Calculated properties

pristine Co(0001), surface Co atom (bonded to 9 Co, and to C of the adsorbate; level with the adsorbate-free surface's top heavy atom) beside intact adsorbed benzotriazole, coverage 1.19 per nm² / r²SCAN ΔSCF on r²SCAN+rVV10 geometries (remark: its lab check passed, but had no case like this; about the mean of a spin-split line) / ΔEB(Co 2p3/2) relative to the substrate line: -0.10 eV / Co 2p3/2 core-level shift excluding final-state screening, relative to the same line of the substrate: -0.11 eV / relaxation contribution to the Co 2p3/2 chemical shift with respect to the substrate peak: 0.01 eV
bare, distorted (100) surface of cubic TaN, Co atom (bonded to 5 C; one of 2 alike) of intact adsorbed dicobalt hexacarbonyl tert-butylacetylene, coverage 0.65 per nm² / PBEsol ΔSCF on r²SCAN+rVV10 geometries (remark: not checked against measurements; the thin slab distorts; the surface is metastable, as it has a lower form; a lower magnetic state wasn't used; partly dissociated, with a bond stretched by over 18%; the slab is probably too thin, so it may be 0.4 eV off; less sure for a transition metal in a compound) / core-level Co 2p3/2 binding-energy shift (relative to Co bonded to 5 C and Co in gaseous CCTBA, after adding the adsorbate-free surface's work function): -3.49 eV